Calculated properties

compound	space group	system	method	remark	result
(100)-oriented cubic CaSnF₆ surface	No. 225	terminated by F over CaSnF₄, from the bulk band edges	r2SCAN	-	CBM depth below vacuum 3.83 eV
ZrOTe	P4/nmm	Co on Zr's site	HSE06	-	(0/−) thermodynamic transition level above the valence band edge 0.34 eV; (0/−) thermodynamic transition level below the conduction band edge 0.95 eV
CrB4	Pnnm	dilute Si solute	r2SCAN	it replaces B	solution energy referenced to the solute chemical potential at saturation 1.59 eV; ΔV on adding the solute 7.6 Å³ per solute atom
beta-ZnP2	P21/c	Si on P's site, site 4e at 0.08 0.74 0.89	r2SCAN with HSE06 band edges	-	spectral width of the emission at room temperature (h⁺ capture, initial q = -1) 0.21 eV